First-principles data

Crystal, System, Theory, Remark, Result
amorphous Al₂O₃ film surface with an areal OH density of 7.2/nm², "reaction MoCl5 → MoCl4* + Cl* at a full inhibitor layer of trichloro(propyl)silane (bound by Si(nPr)Cl3 + H* → SiC3H7Cl2* + HCl; 2.7 per nm²), cell footprint 1.11 nm²", optB88-vdW//r2SCAN+rVV10, not checked against measurements; in the adsorbed product the ligand only bridges to the surface; one patch of a glass that a learned potential made; the slab has a lower form, reaction energy (from the separated reactants to the adsorbed products) 0.11 eV
splitting of chemisorbed SiH₂N(CH₃)₂ into adsorbed SiHN(CH₃)₂ and a hydrogen adatom on Si-terminated NiSi₂(111), -, RPBE//rev-vdW-DF2, not checked against measurements, reaction energy (each species adsorbed separately) -0.13 eV
reaction Hf(N(CH3)2)2(NH)* → Hf(N(CH3)2)(NH)* + N(CH3)2* on Hf/N-terminated HfN(100), -, optB88-vdW//rev-vdW-DF2, this method puts whole depositions too far uphill; the program warned about an electronic state, reaction energy (each species adsorbed separately) 0.46 eV
"Si(100)-(2×1), with one H on each dimer atom", "reaction Si-H* + Mo(NMe2)4 → Si-Mo(NMe2)3* + HNMe2 (Mo(NMe2)4 = tetrakis(dimethylamido)molybdenum), 1.18 nm² cell", rev-vdW-DF2//r2SCAN+rVV10, not checked against measurements, reaction energy (from the separated reactants to the separated products) -0.50 eV
decomposition of surface-bound SiH₂Br to surface-bound SiH₂ and bromine adatom on Mo(321), -, rev-vdW-DF2, not checked against measurements, reaction energy (each species adsorbed separately) -1.41 eV
the reaction Pt(CH3)3* → Pt(CH3)2* + CH3* on Si-terminated PtSi(011) (axes b < a < c), -, r2SCAN+rVV10//rev-vdW-DF2, this method puts whole depositions too far uphill; a pose with a barely broken bond is lower, reaction energy (each species adsorbed separately) -1.77 eV
"H atom transfer from adsorbed N(CH₃)₂ to the Si-terminated (112) surface of tetragonal WSi₂, leaving CH₃NCH₂*", -, r2SCAN+rVV10//rev-vdW-DF2, not checked against measurements; the surface itself rearranges, reaction energy (each species adsorbed separately) 0.22 eV
amorphous SiO₂ film surface with an areal OH density of 4.1/nm², "reaction [C11H19O2]* + Mo(CO)6 → [C11H19O2]Mo(CO)5* + CO at a full inhibitor layer of 2,2,6,6-tetramethyl-3,5-heptanedione (enol) (bound by Hthd + OH* → C11H19O2* + H2O; 1.4 per nm²), cell footprint 1.45 nm²", HSE06-D3(BJ)//r2SCAN+rVV10, not checked against measurements; one patch of a glass that a learned potential made; the reference layer relaxed to a lower form; the slab has a lower form, reaction energy (from the separated reactants to the adsorbed products) 0.89 eV; reaction energy (from the separated reactants to the separated products) 1.06 eV